Simulation summary

Crystal; Space group; Theory; Result
La8As3PTe4; R-3m; r2SCAN+rVV10; "occupation n_5d per La atom 2.0; occupation n_4f per La atom 0.2; normalized first moment of the occupied La 4f projected density of states about E_F -2.26 eV; occupation n_4s per As atom 1.5; normalized first moment of the occupied As 4s projected density of states about E_F -10.56 eV; occupation n_4p per As atom 3.8"
GaZnMg6Ba2; R-3m; r²SCAN; "occupation n_4p per Ga atom 3.9; normalized first moment of the occupied Ga 4p projected density of states about E_F -1.99 eV"
C18H15N3O; P21; r2SCAN+rVV10; "occupation n_2p per N atom 3.1; centre of gravity of the occupied N 2p states with respect to the top of the valence band -4.95 eV"
Sr2AcAlO5; I4/mcm; r²SCAN; "occupation n_2p per O atom 5.1; centre of gravity of the occupied O 2p states with respect to the top of the valence band -1.92 eV"
Pd3ScSr2Sb4; P-4m2; r²SCAN; "occupation n_3d per Sc atom 1.8; normalized first moment of the occupied Sc 3d projected density of states about E_F -1.77 eV; occupation n_4d per Pd atom 9.4; normalized first moment of the occupied Pd 4d projected density of states about E_F -3.06 eV; occupation n_5s per Sb atom 1.7; normalized first moment of the occupied Sb 5s projected density of states about E_F -9.53 eV"
C17H14Cu2I2NP; P-1; r2SCAN+rVV10; "occupation n_2p per C atom 2.8; centre of gravity of the occupied C 2p states with respect to the top of the valence band -5.81 eV; occupation n_3p per P atom 2.7; centre of gravity of the occupied P 3p states with respect to the top of the valence band -5.09 eV; occupation n_5p per I atom 5.5; centre of gravity of the occupied I 5p states with respect to the top of the valence band -2.37 eV"
Pd8Ca3Sb; R3m; r²SCAN; "occupation n_4d per Pd atom 9.4; normalized first moment of the occupied Pd 4d projected density of states about E_F -2.73 eV; occupation n_5s per Sb atom 1.8; normalized first moment of the occupied Sb 5s projected density of states about E_F -9.39 eV; occupation n_5p per Sb atom 3.5; normalized first moment of the occupied Sb 5p projected density of states about E_F -3.51 eV"
Sn5Rh3Y2; Cmc21; r²SCAN; "occupation n_4d per Y atom 2.1; normalized first moment of the occupied Y 4d projected density of states about E_F -2.46 eV; occupation n_4d per Rh atom 8.5; normalized first moment of the occupied Rh 4d projected density of states about E_F -2.47 eV; occupation n_5s per Sn atom 1.3; normalized first moment of the occupied Sn 5s projected density of states about E_F -7.70 eV"